Computed values

| crystal | space group | case | functional | substitution energy [eV] |
|---|---|---|---|---|
| L12 Rh₃Ta | No. 221 | Re-on-Ta substitution (ReTa), 1 in 8 | DFT (r2SCAN) | 2.36 |